DFT results

WC-type MoN (space group P-6m2) ([11-20]–[0001] shear strain: +3.6%) was studied in HSE, where its near-Fermi-level density of states (DOS, window half-width ≈ 0.2 eV) equals 0.450 states/eV per atom, its Fermi-surface average of v_F equals 7.390 10⁵ m/s, its energy difference ΔE with respect to the unstrained lattice equals 6.261 meV/atom and its shearing stress (τ) equals 5.448 GPa.
Pt3Ti2Mg (space group P4/mmm) was studied in GGA-PBEsol, where its near-Fermi-level density of states (DOS, window half-width ≈ 0.2 eV) equals 0.803 states/eV per atom, its G_H equals 82.44 GPa, its Hill-averaged Young's modulus equals 214.3 GPa, its elastic stiffness constant C11 equals 298.5 GPa, its elastic stiffness constant C12 equals 103.7 GPa and its elastic stiffness constant C13 equals 134.3 GPa.
Within DFT-LDA, InTi2C (space group R3m) is found to have a near-Fermi-level density of states (DOS, window half-width ≈ 0.2 eV) of 0.337 states/eV per atom and a Fermi-surface average of v_F of 4.129 10⁵ m/s.
Within LAK, Ag3HF2 (space group P-3m1) (on the lattice of Na3HF2) is found to have a near-Fermi-level density of states (DOS, window half-width ≈ 0.2 eV) of 0.060 states/eV per atom.
Within GGA-PBEsol, Ta3HfCN3 (space group P3m1) is found to have a near-Fermi-level density of states (DOS, window half-width ≈ 0.2 eV) of 0.362 states/eV per atom, a G_H of 182.0 GPa, a Hill-averaged Young's modulus of 461.7 GPa, an elastic stiffness constant C11 of 609.5 GPa, an elastic stiffness constant C12 of 194.6 GPa and an elastic stiffness constant C13 of 191.8 GPa.
MgCd2SnO4 (space group R3m) (on the lattice of MgCd2ZnO4) was studied in r²SCAN, where its near-Fermi-level density of states (DOS, window half-width ≈ 0.2 eV) equals 0.140 states/eV per atom.
LaRuCoAs2 (space group I-4m2) was studied in DFT-LDA, where its near-Fermi-level density of states (DOS, window half-width ≈ 0.2 eV) equals 0.566 states/eV per atom.
W3Mo (space group P2/m) (fixed TiW3 cell) was studied in rMS-RPBEl, where its near-Fermi-level density of states (DOS, window half-width ≈ 0.2 eV) equals 0.468 states/eV per atom and its Fermi-surface average of v_F equals 7.607 10⁵ m/s.